With ωB97M-V/SMD//B3LYP-D4, we obtain for acidic Si–O hydrolysis (cluster: SiF3-OSiF3, model for: SiO2, etchant: aq. H3O⁺) (associative pathway, 3 additional explicit waters, etchant concentration 1 mol/L) (remark: this method missed its lab check; probably too high, as the hydronium must stay beside the bond) a Δ‡G at 25 °C (greatest increase from the reactants or any preceding local minimum) of 66.4 kJ/mol, a base-10 logarithm of the per-bond Eyring rate in s⁻¹ at 25 °C and an etchant concentration of 1 mol L⁻¹ of 1.2 and a per-bond log_10(k_TST/L mol⁻¹ s⁻¹) at 25 °C in the dilute limit of 1.2.

Calculations on the reaction [C2H3O2]* + Ru(chd)(CO)3 → [C2H3O2]Ru(chd)(CO)2* + CO (Ru(chd)(CO)3 = tricarbonyl(1,3-cyclohexadiene)ruthenium) at a full inhibitor layer of acetic acid (bound by AcOH + OH* → C2H3O2* + H2O; 3.4 per nm²) on non-crystalline SiO2 with 4.1 surface OH groups per square nanometer (lateral cell area 1.45 nm², under 10 Pa of gas) with transition-state theory on ωB97M-V//r2SCAN+rVV10 (remark: not checked against measurements; from a constrained structure, not a true saddle; one patch of a glass that a learned potential made; the slab has a lower form; with estimated vibrations) yield a base-10 logarithm of the unimolecular rate constant from the adsorbed state in s⁻¹ at 250 °C of -2.3.